Ca2ReRh3 [R-3m] by PBEsol => formation energy -0.25 eV per atom
WPt6Ga [P4/mmm] by HSE06 => formation energy -0.42 eV per atom
CSe2 [Cmce] by TPSS (remark: doubtful: it includes the strain energy of another functional's geometry) => formation energy 0.62 eV per atom
BeMn4Se3Te2 [Imm2] by r²SCAN (remark: not the ground state) => formation energy -0.71 eV per atom
Sr3Pd3Ga2Sn [Imm2] by r²SCAN => formation energy -0.67 eV per atom
Cs4IrS4 [C2/m] by r²SCAN (remark: not the ground state) => formation energy -0.96 eV per atom
LuNiC2 [P4/nmm] by HSE06 => formation energy -0.28 eV per atom
CdMnSi [P4/nmm] by MACE-MPA-0 (machine-learned potential) => formation energy -0.01 eV per atom
Ta2AuAl [I4/mmm] by rSCAN => formation energy -0.25 eV per atom
Mg3Lu4Al [P4/mmm] by r²SCAN => formation energy -0.16 eV per atom
Mo3RhPt2 [P3m1] by r²SCAN => formation energy 0.03 eV per atom
TaPdHg2 [P4/mmm] by HSE06 (remark: doubtful: it includes the strain energy of another functional's geometry) => formation energy 0.29 eV per atom